CrB-type YSi | r2SCAN+rVV10 | DOS near E<sub>F</sub> (about ±0.4 eV): 0.492 states/eV per atom
Lu4Sb2BiAs (R-3m), 1 + 1 superlattice | HSE06 | DOS near E<sub>F</sub> (about ±0.4 eV): 0.118 states/eV per atom